Calculations on In substituting for Sn in ZrRu2Sn (space group Fm-3m) (1 in 8) with HSE06 yield a substitution energy E_sub of 0.74 eV.
With r2SCAN+SOC, we obtain for an In substitutional on Au (In(Au)) in BaMgAu₂Ga (space group I4̄m2, no. 119) (1 in 10) (remark: doubtful: it includes the strain energy of another functional's geometry) a substitution energy E_sub of 0.66 eV.
With PBEsol, we obtain for a Ru substitutional on Ir (Ru(Ir)) in Sr₅Ir₃O₁₂ (space group P6̄2m, no. 189) (1 in 6) (remark: doubtful: the cells may be in different spin or electronic states, so their differences needn't come from the stated change) a substitution energy E_sub of -0.65 eV.
With HSE06+D3(BJ), we obtain for a Br substitutional on S (Br(S)) (site 4 of 5) in ordered GaTe₀.₃₇₅S₀.₆₂₅ (space group P1, no. 1) (1 in 10) (remark: doubtful) a substitution energy E_sub of 1.44 eV.
Calculations on a S substitutional on Se (S(Se)) in In₂GaTe₂Se (space group C2, no. 5) (1 in 5) with r2SCAN+D3(BJ)-ATM+SOC (remark: doubtful: it includes the strain energy of another functional's geometry) yield a substitution energy E_sub of -0.02 eV.
Calculations on a Ga substitutional on Si (Ga(Si)) in Ag₂SiS₃ (space group Cmc2₁, no. 36) (1 in 6) with PBEsol yield a substitution energy E_sub of 0.43 eV.
With PBEsol, we obtain for an As substitutional on Ge (As(Ge)) in ScGe (space group C2/c, no. 15) (1 in 14) a substitution energy E_sub of -0.41 eV.
With rMS-RPBEl, we obtain for a Mg substitutional on Ca (Mg(Ca)) in CaIrAl₄Si₂ (space group P4/mmm, no. 123) (1 in 4) (remark: doubtful: it includes the strain energy of another functional's geometry) a substitution energy E_sub of 1.84 eV.
Calculations on a Pd substitutional on Co (Pd(Co)) (site 2 of 3) in Co₃NiSi₂ (space group Pmn2₁, no. 31) (1 in 12) with PBEsol yield a substitution energy E_sub of 0.20 eV.
Calculations on a Sb substitutional on Mg (Sb(Mg)) in MgLaNO (space group Pca2₁, no. 29) (1 in 8) with PBEsol (remark: doubtful) yield a substitution energy E_sub of 4.41 eV.
Calculations on a Bi substitutional on As (Bi(As)) in Ge₂As₂Te₅ (space group P3̄m1, no. 164) (1 in 8) with SOGGA (remark: doubtful: it includes the strain energy of another functional's geometry) yield a substitution energy E_sub of -0.23 eV.
With r²SCAN, we obtain for a Pd substitutional on Pt (Pd(Pt)) (next to 10 Pt and 2 W) in WPt₈ (space group I4/mmm, no. 139) (1 in 24) a substitution energy E_sub of -0.03 eV.